{"compound": "initially bare GaN(10-10), after adsorbing 4.1 HBr per nm²", "system": "removal of one surface atom as GaBr3(g), 0.99 nm² cell", "method": "rev-vdW-DF2//r²SCAN+rVV10", "remark": "not checked against measurements; an upper bound", "removal energy (at the easiest site found, with any ligands taken from the surface) [eV]": 8.19}
{"compound": "Ge(111) with 1 ML on-top H (one per top Ge) and 2.4 O/nm² adsorbed", "system": "removal of one surface atom as Ge(g), cell area 1.25 nm²", "method": "RPBE//r²SCAN+rVV10", "remark": "not checked against measurements; an upper bound", "removal energy (at the easiest site found, with any ligands taken from the surface) [eV]": 4.70}
{"compound": "O adsorbed on clean Rh(111), coverage 8.0 nm⁻²", "system": "removal of one surface atom as Rh(g), cell area 0.75 nm²", "method": "r²SCAN+rVV10", "remark": "not checked against measurements; an upper bound; r2SCAN+rVV10's magnetism here may be an artefact", "removal energy (at the easiest site found, with any ligands taken from the surface) [eV]": 7.10}
{"compound": "initially bare rutile SnO2(110), after adsorbing 7.0 HBr per nm²", "system": "removal of one surface atom as SnBr4(g), 1.29 nm² cell", "method": "rev-vdW-DF2//r²SCAN+rVV10", "remark": "not checked against measurements; a rebuilt layer, which a real surface needn't reach; an upper bound; sensitive to the slab's thickness", "removal energy (at the easiest site found, with any ligands taken from the surface) [eV]": 2.42}